DFT results

Task: estimate the DFT (r2SCAN) result for NiGa₃ (Pnma).
Answer: reflectivity (450 nm) 60 %, reflectivity (550 nm) 63 %, reflectivity (633 nm) 65 % and reflectivity (650 nm) 65 %

Q: What does r²SCAN+rVV10 give for K₈H₃Br₄Cl (R3̄m)?
A: The DOS effective mass m_d* of the conduction band is 0.58 mₑ, the N_C (300 K) is 1.1e+19 cm⁻³, the energy difference between the first and second conduction bands is 0.09 eV, the effective mass (holes) is 28 mₑ, the density-of-states mass m_d* for holes is 20 mₑ and the valence band effective density of states N_v at room temperature is 2.3e+21 cm⁻³.

Q: What does DFT (r2SCAN) give for Y3Cu2Zn7 (R-3m)?
A: The Bader volume averaged over Y sites is 16.5 Å³, the Bader volume averaged over Cu sites is 15.7 Å³ and the Bader volume averaged over Zn sites is 18.1 Å³.

Q: What does DFT (r2SCAN) give for La₆Au₂S (P2₁/c)?
A: The La-5d N(E_F) per eV per La atom is 1.02, the La-4f N(E_F) per eV per La atom is 0.12, the Au-5d N(E_F) per eV per Au atom is 0.064 and the S-3p N(E_F) per eV per S atom is 0.053.

Q: What does DFT (r2SCAN) give for TaV₂Rh (P4₂/mmc)?
A: The Re(ε) at 633 nm is -9.5 and the imaginary part of the dielectric function at 633 nm is 43.

Q: What does DFT (r2SCAN) give for Y₃As₂Se (P3̄m1)?
A: The interband contribution to ε_2 at 3 eV is 8.2 and the interband contribution to ε_2 at 5 eV is 9.0.

Q: What does DFT (r2SCAN) give for CsEu₂F₈ (Cmmm)?
A: The magnetisation μ_0M is 0.72 T and the spin polarisation at the Fermi level is 100 %.

Q: What does DFT (r2SCAN) give for Pd₁₄PtIn (Amm2)?
A: The net magnetization is 0.3 μB/atom.

Q: What does DFT (r2SCAN) give for Pd7Cu2 (C2/m)?
A: The average Bader charge of Pd is -0.08 e and the average Bader charge of Cu is 0.28 e.

Q: What does DFT (r2SCAN) give for LaY₅Ag₄ (P4/mmm)?
A: The La-5d N(E_F) per eV per La atom is 1.57, the La-4f N(E_F) per eV per La atom is 0.16, the Y-4d N(E_F) per eV per Y atom is 0.90 and the Ag-4d N(E_F) per eV per Ag atom is 0.053.

Task: estimate the DFT (r2SCAN) result for Zr₄C₂O (C2/m).
Answer: free-carrier plasma frequency 3.20 eV, root-mean-square Fermi velocity 4.01 ×10⁵ m/s, ρλ 21.1 ×10⁻¹⁶ Ω m², smallest intraband plasma frequency 2.47 eV, largest principal plasma frequency 3.64 eV and resistivity–mean free path product along the best axis 16.7 ×10⁻¹⁶ Ω m²

Q: What does r²SCAN+rVV10 give for AgAuAl₂Te₄ (I4̄2m)?
A: The energy above hull (E_hull) is 53 meV/atom, the cohesive energy is 3.38 eV per atom, the crystal density is 6.03 g/cm^3 and the ΔE_f with SOC is -0.309 eV per atom.

Task: estimate the r²SCAN+U shifted to the HSE06 gap result for CoPtSbO6 (P42nm).
Answer: n(E ⊥ c) at 589 nm 2.87 and refractive index along the c axis at 589 nm 2.99

Task: estimate the DFT (r2SCAN) result for Ca₂Pt₃Al (R3̄m).
Answer: spectral width of the indefinite-permittivity range 0.00 eV and mean imaginary part of the interband dielectric function from 800 to 2500 nm 44

Q: What does DFT (r2SCAN) give for MgRh₄Zn₂Al (P4/mmm)?
A: The modulus of rigidity (G) is 90.2 GPa, the modulus of elasticity in tension is 232 GPa, the Poisson's ratio is 0.28, the crystal density is 9.08 g/cm^3, the bulk modulus −V(∂P/∂V) is 180 GPa and the universal anisotropy index A^U is 0.21.

Q: What does DFT (r2SCAN) give for Fr₂RbNbF₆ (Fm3̄m)?
A: The Nb–F nearest-neighbor distance is 2.09 Å, the Rb–F nearest-neighbor distance is 2.68 Å and the Fr–F nearest-neighbor distance is 3.38 Å.